Simulation summary

Q: What does DFT-PBEsol give for cubic RuHfK2O6 (Fm-3m, No. 225)?
A: The electronic DOS in a window of about ±0.2 eV centered on the Fermi energy is 0.487 states/eV per atom, the spin polarisation in the vicinity of the Fermi level is 5.28 % and the maximum site-projected spin moment is 0.108 μ_B.

Q: What does DFT-PBEsol give for rhombohedral AuBa2As (R-3m, No. 166)?
A: The heat of formation is -0.86 eV per atom.